DFT results

crystal  case  method  remark  result
a-InGaZnO₄ (cooling rate 3 K/ps)  O atom (bonded to 1 In and 2 Ga; 3.95 Å from the defect) at interstitial H (charge +1; as a hydroxyl; nearest metals Ga at 2.4 Å, In at 2.6 Å, Zn at 2.7 Å, Zn at 2.7 Å and Ga at 2.9 Å)  LAK on r2SCAN geometries  such values missed their lab check; a learned potential made the glass  quadrupole coupling C_Q of ¹⁷O 5.40 MHz
gas-phase reaction Pb(OiPr)2 → PbH(OiPr) + Me2CO  -  r2SCAN-D4//PBE0-D3(BJ)  not checked against measurements  reaction enthalpy at 298 K 115.9 kJ/mol